NbMn4Ir (F-43m, no. 216) by DFT (r2SCAN) → largest sphere-integrated spin magnetisation 2.95 μ_B, energy by which the best altermagnetic configuration is favored over the best non-altermagnetic one -0.9 meV per magnetic atom
PtAg5 (Cm) by DFT (r2SCAN) → ρλ figure of merit along the worst transport axis 12.8 ×10⁻¹⁶ Ω m²
Cs2EuSnCl6 (Fm-3m, no. 225) by r2SCAN+rVV10 → average QTAIM atomic volume of Cs 42.7 Å³, average QTAIM atomic volume of Eu 19.3 Å³, average QTAIM atomic volume of Sn 21.0 Å³, average QTAIM atomic volume of Cl 36.1 Å³
Y3Rh4Zn4 (Immm, no. 71) by DFT (r2SCAN) → 4d orbital population per Y atom (occupied states) 2.1, mean energy of the filled yttrium 4d states measured from the Fermi level -2.62 eV, 4d orbital population per Rh atom (occupied states) 8.7, mean energy of the filled rhodium 4d states measured from the Fermi level -2.32 eV, 3d orbital population per Zn atom (occupied states) 9.9, mean energy of the filled zinc 3d states measured from the Fermi level -7.32 eV